Simulation summary

| formula | symmetry | case | theory | N(E) within ~0.4 eV of EF [states/eV per atom] |
|---|---|---|---|---|
| GeSiCSn | #6 | neutral missing Ge atom (next to 1 Si and 3 Sn), 32-atom host supercell | HSEsol | 0.080 |